Compound  System  Theory  Remark  AR_↑ [fΩ m²]  Spin-down areal resistance [fΩ m²]
Mn on the Ru site at the Σ3 (112)[1-10] symmetric tilt grain boundary of CsCl-type RuAl  solute concentration per unit boundary area: 1.15 nm⁻²  PBEsol + Landauer transport  the same calculation in r2SCAN missed its lab check on pure metals' clean boundaries; what a magnetic solute adds depends strongly on the functional; may not be converged  1.44  1.59
hcp Ru(0001) / ~7 Å melt-quenched RuO2 / hcp Ru(0001) junction  best of 3 small samples by total energy, bottom/middle/top order, close-packed rows ∥ close-packed rows  r2SCAN + Landauer transport  this method missed its lab check on sharp joins of pure metals; a learned potential made the glass; the film has reacted with the leads  7.17  8.26